We ran r2SCAN+rVV10 on the reaction La-O + CH3OH → La-OCH3 + H-O of one molecule with one La-O bond in amorphous La2O3 (at one 2.37 Å bond picked for a low transition state, with the attacked La bonded to 5 O, and the leaving O to 4 La at angles of 103°, 112° and 139° to the bond, in the product) (remark: a learned potential made the glass; other bonds change too; the molecule falls apart with no barrier; the attacked bond doesn't fully break) and found that its net charge on the attacked La by Bader partitioning is 2.06 e, its q_Bader(leaving O) is -1.40 e, its Bader charge of the oxygen from the molecule is -1.25 e and its q_Bader(transferred H) is 0.61 e.